Computed values

Compound, System, Method, Remark, Initial-state Ga 1s binding-energy shift (relative to its element's mean in the defect-free film) [eV], Initial-state Ga 1s binding-energy shift (relative to the same atom without the defect) [eV]
amorphous InGaZnO4 quenched at 270 K/ps, "Ga atom (bonded to 4 O; 3.50 Å from the defect) at an O vacancy (charge +2; the missing O was bonded to 3 In; nearest metals In at 2.3 Å, In at 2.5 Å, In at 2.7 Å, In at 3.2 Å and Ga at 3.5 Å)", r²SCAN, "not checked against measurements; a learned potential made the glass; without the cell's charged background, about 0.2 eV higher per unit of positive charge; with the core hole its sign may differ", 0.11, -0.06
amorphous In-Ga-Zn oxide (In:Ga:Zn = 1:2:1), "Ga atom (bonded to 4 O; 3.77 Å from the defect) at an O vacancy (charge +2; the missing O was bonded to 2 Ga and 1 Zn; nearest metals Zn at 2.2 Å, Ga at 2.3 Å, Ga at 2.3 Å, Ga at 3.0 Å and Ga at 3.2 Å)", r²SCAN, "not checked against measurements; a learned potential made the glass; without the cell's charged background, about 0.2 eV higher per unit of positive charge; with the core hole its sign may differ", -0.04, 0.11
amorphous oxide with a metal composition of In:Ga:Zn = 1:3:2, "Ga atom (bonded to 4 O; 3.64 Å from the defect) at interstitial H (charge +1; as a hydroxyl; nearest metals Ga at 2.3 Å, Zn at 2.7 Å, In at 2.7 Å, Ga at 2.9 Å and In at 2.9 Å)", r²SCAN, "not checked against measurements; a learned potential made the glass; without the cell's charged background, about 0.2 eV higher per unit of positive charge; with the core hole its sign may differ", -0.13, 0.07
amorphous oxide of Ga and Zn in the atomic ratio 5:1, "Ga atom (bonded to 4 O; 3.93 Å from the defect) at an O vacancy (charge 0; the missing O was bonded to 3 Ga; nearest metals Ga at 1.6 Å, Ga at 1.6 Å, Ga at 2.3 Å, Ga at 3.3 Å and Ga at 3.7 Å)", r²SCAN, not checked against measurements; a learned potential made the glass; with the core hole its sign may differ, -0.09, 0.20
a-Ga2O3, "Ga atom (bonded to 5 O; 3.99 Å from the defect) at an O vacancy holding one H (charge -1; as H on metal; the missing O was bonded to 3 Ga; nearest metals Ga at 1.6 Å, Ga at 1.6 Å, Ga at 2.1 Å, Ga at 3.3 Å and Ga at 3.4 Å)", r²SCAN, "not checked against measurements; a learned potential made the glass; metals trap two of the electrons, and in HSE06 such forms are almost never as stable as charge +1; without the cell's charged background, about 0.2 eV higher per unit of positive charge; with the core hole its sign may differ", 0.02, -0.09
amorphous oxide with a metal composition of In:Ga:Zn = 4:2:3, "Ga atom (neighbours O at 1.82, 1.91 and 1.95 Å; H at 1.57 Å; nearest metal Zn at 2.97 Å; 1.57 Å from the defect) at an O vacancy holding one H (charge -1; as H on metal; the missing O was bonded to 1 In, 1 Ga and 1 Zn; nearest metals Zn at 1.8 Å, In at 1.8 Å, In at 2.8 Å, In at 2.9 Å and Ga at 3.1 Å)", r²SCAN, "not checked against measurements; a learned potential made the glass; metals trap two of the electrons, and in HSE06 such forms are almost never as stable as charge +1; without the cell's charged background, about 0.2 eV higher per unit of positive charge; with the core hole its sign may differ", 0.27, 0.23
amorphous oxide of In and Ga in the atomic ratio 1:2, "Ga atom (bonded to 5 O and 1 H; to 6 O without the defect; 1.83 Å from the defect) at an O vacancy holding two H (charge 0; as two H on metals; the missing O was bonded to 4 Ga; nearest metals Ga at 1.6 Å, Ga at 2.1 Å, Ga at 2.3 Å, Ga at 2.3 Å and Ga at 3.2 Å)", r²SCAN, not checked against measurements; a learned potential made the glass; with the core hole its sign may differ, 0.11, 0.23
amorphous In-Ga oxide (In:Ga = 1:1), "Ga atom (bonded to 4 O; to 5 O without the defect; 2.43 Å from the defect) at interstitial H (charge -1; as a hydroxyl; nearest metals Ga at 2.4 Å, In at 2.6 Å, In at 2.7 Å, Ga at 2.8 Å and Ga at 2.9 Å)", r²SCAN, "not checked against measurements; a learned potential made the glass; the structure isn't a minimum in HSE06; metals trap two of the electrons, and in HSE06 such forms are almost never as stable as charge +1; includes a lasting rearrangement of the glass; without the cell's charged background, about 0.2 eV higher per unit of positive charge; with the core hole its sign may differ", 0.24, 0.11
amorphous oxide of In and Ga in the atomic ratio 1:5, "Ga atom (bonded to 4 O; 3.65 Å from the defect) at an O vacancy (charge +2; the missing O was bonded to 3 Ga; nearest metals Ga at 2.1 Å, Ga at 2.6 Å, Ga at 2.7 Å, Ga at 3.1 Å and Ga at 3.4 Å)", r²SCAN, "not checked against measurements; a learned potential made the glass; includes a lasting rearrangement of the glass; without the cell's charged background, about 0.2 eV higher per unit of positive charge; with the core hole its sign may differ", -0.05, 0.02
amorphous In-Ga-Zn oxide (In:Ga:Zn = 3:1:2), "Ga atom (bonded to 4 O and 1 H; to 5 O without the defect; 1.91 Å from the defect) at an O vacancy holding one H (charge -1; as H on metal; the missing O was bonded to 2 In, 1 Ga and 1 Zn; nearest metals Zn at 1.9 Å, Ga at 2.0 Å, In at 2.1 Å, In at 2.4 Å and Ga at 3.4 Å)", r²SCAN, "not checked against measurements; a learned potential made the glass; it may ionize in a larger cell; metals trap two of the electrons, and in HSE06 such forms are almost never as stable as charge +1; without the cell's charged background, about 0.2 eV higher per unit of positive charge; with the core hole its sign may differ", 0.66, 0.49
amorphous In-Ga-Zn oxide (In:Ga:Zn = 2:2:1), "Ga atom (bonded to 4 O; 2.34 Å from the defect) at interstitial H (charge -1; as a hydroxyl; nearest metals Ga at 2.3 Å, In at 2.7 Å, Ga at 2.9 Å, In at 2.9 Å and Ga at 2.9 Å)", r²SCAN, "not checked against measurements; a learned potential made the glass; metals trap two of the electrons, and in HSE06 such forms are almost never as stable as charge +1; without the cell's charged background, about 0.2 eV higher per unit of positive charge; with the core hole its sign may differ", 0.24, 0.12
amorphous oxide of Ga and Zn in the atomic ratio 2:1, "Ga atom (bonded to 4 O; 3.26 Å from the defect) at an O vacancy holding one H (charge +1; as H on metal; the missing O was bonded to 3 Ga; nearest metals Ga at 1.8 Å, Ga at 2.0 Å, Ga at 2.3 Å, Zn at 3.2 Å and Ga at 3.3 Å)", r²SCAN, "not checked against measurements; a learned potential made the glass; without the cell's charged background, about 0.2 eV higher per unit of positive charge; with the core hole its sign may differ", 0.08, 0.33
amorphous In-Ga-Zn oxide (In:Ga:Zn = 1:4:1), "Ga atom (with a share of the trapped electrons; neighbours O at 1.94, 2.01, 2.06 and 2.10 Å; nearest metal Ga at 2.44 Å; 1.48 Å from the defect) at an O vacancy holding one H (charge -1; as H on metal; the missing O was bonded to 3 Ga; nearest metals Ga at 1.5 Å, Ga at 1.6 Å, Ga at 2.1 Å, Ga at 2.7 Å and Ga at 3.4 Å)", r²SCAN, "not checked against measurements; a learned potential made the glass; metals trap two of the electrons, and in HSE06 such forms are almost never as stable as charge +1; without the cell's charged background, about 0.2 eV higher per unit of positive charge; with the core hole its sign may differ", -0.24, 0.10
amorphous oxide with a metal composition of In:Ga:Zn = 1:3:6, "Ga atom (bonded to 5 O; 3.63 Å from the defect) at interstitial H (charge -1; as a hydroxyl; nearest metals Zn at 2.3 Å, Zn at 2.4 Å, Ga at 2.4 Å, Zn at 2.7 Å and Zn at 2.9 Å)", r²SCAN, "not checked against measurements; a learned potential made the glass; metals trap two of the electrons, and in HSE06 such forms are almost never as stable as charge +1; without the cell's charged background, about 0.2 eV higher per unit of positive charge; with the core hole its sign may differ", 0.16, 0.09
amorphous oxide with a metal composition of In:Ga:Zn = 2:1:1, "Ga atom (bonded to 4 O; 3.44 Å from the defect) at interstitial H (charge -1; as H on metal; nearest metals In at 1.9 Å, In at 1.9 Å, In at 2.9 Å, Zn at 3.3 Å and Ga at 3.4 Å)", r²SCAN, "not checked against measurements; a learned potential made the glass; usually not the lowest form at this charge; without the cell's charged background, about 0.2 eV higher per unit of positive charge; with the core hole its sign may differ", -0.27, 0.03